| formula | space group | theory | bulk modulus [GPa] |
|---|---|---|---|
| rhombohedral SnPbTe2 | R-3m | PET-OMAD-S (machine-learned potential) | 40 |
| B2 HfRu | Pm-3m | DFT-PBEsol | 214 |